DFT results

Within TASK, C_i near SiO2/4H-SiC on the polar (0001) and (0001̄) faces (model 3) (d = 5.4 Å into 4H-SiC, interface 2, 4H-SiC (000-1) (C face)/SiO2, q = +2: bonded to 1 C + 2 Si, q = -2: bonded to 4 Si) (remark: one site in one model; the same calculation in HSE06 missed its lab check) is found to have a Fermi level above the 4H-SiC VBM at which charge states +2 and +1 have equal formation energy of 0.67 eV, a Fermi level above the 4H-SiC VBM at which charge states +1 and 0 have equal formation energy of 1.33 eV and a Fermi level above the 4H-SiC VBM at which charge states 0 and -1 have equal formation energy of 2.47 eV.